When Pt5NiSi3 (Amm2) (-2% biaxial strain in the (001) plane) is calculated with CHGNet 0.3.0 (machine-learned potential) (remark: doubtful: it relaxed to a cell whose proportions differ from the given one's by over 8%), the ΔE vs. the undeformed cell is 7.337 meV per atom and the mean biaxial stress (tension positive) is -0.866 GPa.
When orthorhombic NaPbVO4 (Pnma, no. 62) is calculated with PBE+U, the lattice parameter a is 10.77 Å, the b lattice parameter is 7.421 Å and the c-axis lattice parameter is 5.635 Å.
We ran rev-vdW-DF2 on monoclinic HfPtS4 (P2/m, no. 10) and found that its lowest Γ-point phonon frequency excluding acoustic modes (imaginary reported as negative) is -76.25 1/cm.
We ran PBE on monoclinic Ta3Nb2C5 (C2/m, no. 12) (under biaxial strain of +2.4% in the (001) plane) and found that its volume is 12 Å^3/atom.